Computed values

According to hybrid DFT (HSE06), rhombohedral Cd<sub>4</sub>MnFe<sub>4</sub>Al<sub>6</sub>S<sub>20</sub> (space group R-3m) has a calculated band gap of 1.09 eV. According to DFT (r2SCAN), tetragonal aluminum(I) fluoride (space group P4/nmm) has a calculated band gap of 0.00 eV. At the r2SCAN+rVV10 level, monoclinic Ge<sub>5</sub>Te<sub>3</sub> (space group P2<sub>1</sub>/m) shows a calculated band gap of 0.00 eV. According to DFT (r2SCAN), tetragonal Ti<sub>2</sub>InC<sub>2</sub> (space group I4/mmm) has a calculated band gap of 0.00 eV. According to DFT (r2SCAN), ZrOsB2 (space group Pnma) has a calculated band gap of 0.00 eV. At the r2SCAN+rVV10 level, trigonal ZnGe<sub>2</sub>P<sub>2</sub> (space group P-3m1) shows a calculated band gap of 0.00 eV. According to DFT (r2SCAN), orthorhombic RuAl<sub>2</sub>Ge (space group Pna2<sub>1</sub>) (non-spin-polarized) has a calculated band gap of 0.00 eV. According to hybrid DFT (HSE06), ScGeS3 (space group R-3) has a calculated band gap of 1.99 eV.